Simulation summary

- Sr2Ir (C2/m): LDA N(E) within ~0.2 eV of E_F 0.521 states/eV per atom, G_Hill 15.70 GPa, E_Hill 41.28 GPa, relative energy vs. the Fm-3m polymorph -51.94 meV atom⁻¹, Poisson's ratio from the Hill-averaged bulk and shear moduli 0.314, longitudinal sound velocity v_l (polycrystalline) 2.873 km/s
- Sc5Si4 (C2/m): r2SCAN Debye temperature from elastic wave velocities 555.6 K
- Co2GaHf2Pt2Zn (P-4m2, no. 115): optB88-vdW net magnetization 0.26 Bohr magnetons per atom
- CdAg3 intermetallic (P63/mmc, no. 194): HSE06 N(E) within ~0.2 eV of E_F 0.195 states/eV per atom
- CrRh2Pb (I4/mmm), +1% biaxial strain in the (001) plane: PBEsol+DMFT max. long-lived d moment (PM state) 3.804 Bohr magnetons, largest instantaneous d-electron local moment 3.985 Bohr magnetons
- Fe5Pt3 intermetallic (I-4m2, no. 119), pressure: 6 GPa: PBEsol+DMFT max. long-lived d moment (PM state) 2.297 Bohr magnetons, largest instantaneous d-electron local moment 2.636 Bohr magnetons
- Hg4SeTe4Zn (R3m, no. 160), +0.5% [0001] uniaxial strain: GAM (remark: doubtful: the differences between the cells may be largely numerical noise or rounding) strain-induced change in total energy 0.059 meV atom⁻¹
- radium iridium platinum oxide RaIrPtO6 (P-31c, no. 163): PBEsol volume 15.5 A^3/atom
- Hf2SnO (Fdd2), at 8 GPa: r2SCAN+SOC N(E) within ~0.2 eV of E_F 0.227 states/eV per atom
- tin sulfide Sn3S (P6322, no. 182): HSE06 calculated band gap E_g 0.00 eV
- CrAl12 (Im-3): SevenNet-l3i5 (machine-learned potential) bulk modulus K 93 GPa
- nickel gallium phosphide Ni5GaP (P4/mmm, no. 123), (100) biaxial strain, ε = +2%: r2SCAN+SOC volume 11.5 A^3/atom
- C2H6Cd (P21/c, no. 14): sX-LDA calculated minimum direct energy gap 4.321 eV
- magnesium molybdenum nitride MgMoN2 (P63/mmc, no. 194), +0.5% [11-20] uniaxial strain: TASK reciprocal of the direction-averaged inverse hole effective mass 0.392 mₑ
- yttrium indium ruthenium oxide YInRu2O7 (Imma, no. 74): optB88-vdW (remark: not the ground state) net magnetization 0.26 Bohr magnetons per atom
- titanium aluminum nitride Ti7AlN2 (Fm-3m, no. 225): PBEsol volume 13.9 A^3/atom